Simulation summary

Crystal; Symmetry; Functional; Remark; Highest optical phonon frequency at Γ [1/cm]
Ag5Cu3; I4mm; HSE06; without LO-TO splitting; 187